Calculated properties

Ca5PSi2 (space group No. 140) by r²SCAN → nearest neighbours (Si–Si) 2.45 Å, nearest neighbours (Ca–Si) 3.05 Å, nearest neighbours (Ca–P) 3.18 Å
Cs2RhS4V (space group No. 70) by r²SCAN+rVV10 shifted to the HSE06 gap → onset of direct absorption at 10 per μm 2.81 eV, direct absorption at 589 nm 1.9 per μm
Hf2MnV3 (space group No. 166) by r²SCAN → universal anisotropy index 0.60
Fd-3m LaNi2(111) deposited on Pnma CoB(001) by r²SCAN+rVV10 → contact potential -1.77 eV
Ba4Ga2Zn3 (space group No. 12) by r²SCAN → plasma frequency 2.29 eV, rms Fermi velocity 3.35 ×10⁵ m/s, resistivity times mean free path 34.5 ×10⁻¹⁶ Ω m², lowest plasma frequency 1.26 eV, highest plasma frequency 3.34 eV, resistivity times mean free path along best axis 18.3 ×10⁻¹⁶ Ω m²
Au2La3Zn4 (space group No. 12) by r²SCAN → field gradient Vzz (Au) 42.2 ×10²¹ V/m², field gradient's asymmetry (Au) 0.05, quadrupole coupling size (Au) 558 MHz, highest NQR line (Au) 279 MHz
I3IrY3 (space group No. 11) by r²SCAN+rVV10 → field gradient Vzz (Ir) -20.4 ×10²¹ V/m², field gradient's asymmetry (Ir) 0.36, quadrupole coupling size (Ir) 402 MHz, highest NQR line (Ir) 205 MHz
scheelite-type yttrium vanadate (space group No. 88), Mn-on-Y substitution by r²SCAN with HSE06 band edges → transition level above valence band (+4/+1) 0.68 eV
cubic barium zirconium oxide (space group No. 221), Nb-on-Zr substitution by r²SCAN with HSE06 band edges (remark: further charges may be stable) → zero phonon line (hole capture at charge 0) 3.83 eV, relaxation energy (hole capture at charge 0) 0.92 eV, mean phonon energy (hole capture at charge 0) 82 meV, lower bound on the Huang Rhys factor (hole capture at charge 0) 11.3, classical barrier to nonradiative capture (hole capture at charge 0) 2.29 eV, emission peak if radiative (hole capture at charge 0) 2.91 eV
Ni7P2Sn (space group No. 139) by r²SCAN → bulk modulus 193 GPa
GdYZn2As2O2 (space group P4mm) by r²SCAN + spin-orbit coupling → magnetic anisotropy constant 0.12 MJ/m³, magnetic anisotropy energy 0.10 meV per magnetic atom
BaCaO2 (space group No. 62), La-on-Ba substitution, at the defect's most favorable μ limit by r²SCAN with HSE06 band edges (remark: further charges may be stable) → formation energy with Fermi level at valence band top (charge +1) -2.99 eV
ε-bismuth sesquioxide (space group No. 56), Fe-on-Bi substitution by r²SCAN with HSE06 band edges → transition level below conduction band (0/-1) 0.90 eV
AtBaNiO6 (space group No. 5) by r²SCAN+U → rms displacement along one axis at 298 K (Ba) 0.097 Å, rms displacement along one axis at 298 K (Ni) 0.077 Å, rms displacement along one axis at 298 K (At) 0.071 Å, rms displacement along one axis at 298 K (O) 0.101 Å
AgAuSn (space group No. 166) by r²SCAN → field gradient Vzz (Au) -2.35 ×10²¹ V/m², field gradient's asymmetry (Au) 0.00, quadrupole coupling size (Au) 31.1 MHz, highest NQR line (Au) 15.5 MHz
O5PdSr2Zn (space group No. 36), Al-on-Zn substitution, atomic chemical potentials pinned by the products of host decomposition by r²SCAN with HSE06 band edges (remark: further charges may be stable) → formation energy with Fermi level in mid gap -0.03 eV